DFT results

ferroelectric Pca2_1 Hf0.5Zr0.5O2(001) film sandwiched between Mo(110) electrodes under short-circuit conditions, 8 cation planes thick, ordered alloy, bcc Mo strained to fit the film, abrupt single-domain model, polarization counted from cubic fluorite, with Y in place of all the outermost cations and 1/2 O removed for each outermost cation at its top interface, at the bottom electrode | RPBE on r2SCAN+rVV10 geometries (remark: the same calculation in r2SCAN+rVV10 missed its lab check; includes any change in the interface's bonding) | change in electron Schottky barrier height on polarization reversal (P away from minus toward the electrode): 0.07 eV
(0001)-oriented wurtzite Al0.67Sc0.33N between shorted (111)-oriented platinum electrodes, 8 cation planes thick, ordered alloy with zigzag chains of the rarer cation, fcc Pt strained to fit the film, abrupt single-domain model, with Ru in place of the metal of the electrode's first plane at its top interface, at the top electrode | TASK on r2SCAN+rVV10 geometries (remark: the same calculation in r2SCAN+rVV10 missed its lab check; an electrode reconstructed; includes any change in the interface's bonding) | change in electron Schottky barrier height on polarization reversal (P away from minus toward the electrode): -0.26 eV
a shorted capacitor of polar (Pca21) HfO2 (001) between N-ended TiN(111) electrodes, 8 cation planes thick, rock-salt TiN strained to fit the film, abrupt single-domain model, polarization counted from cubic fluorite | LDA on r2SCAN+rVV10 geometries (remark: the same calculation in r2SCAN+rVV10 missed its lab check; an electrode reconstructed; includes any change in the interface's bonding) | change in electron Schottky barrier height on polarization reversal (P away from minus toward the electrode): -1.76 eV